When interstitial Fe in α-Al2O3 (R-3c) (charge +1, spin 3/2, about Ci symmetry, nucleus: Al with 6 O at 1.84 to 1.98 Å, 3.68 Å from the atom with the most spin, mean of 2 alike) is calculated with hybrid DFT (HSE06), the quadrupole coupling constant CQ(²⁷Al) is -2.44 MHz, the η is 0.88, the atomic spin population (Voronoi partitioning) is 0.003 electrons, the s-orbital spin population in the atom's PAW sphere is 0.001 electrons and the Np↑ − Np↓ in the atom's PAW sphere is 0.001 electrons.

When a carbon interstitial in AlN (charge +1, spin 1/2, about Cs symmetry, nucleus: Al with 4 N at 1.84 to 1.91 Å, 1.91 Å from the atom with the most spin) is calculated with hybrid DFT (HSE06), the quadrupole coupling constant CQ(²⁷Al) is 15.5 MHz, the η is 0.34, the atomic spin population (Voronoi partitioning) is 0.000 electrons, the s-orbital spin population in the atom's PAW sphere is -0.001 electrons, the Np↑ − Np↓ in the atom's PAW sphere is -0.002 electrons and the d contribution to the site's PAW-sphere spin magnetisation is 0.001 electrons.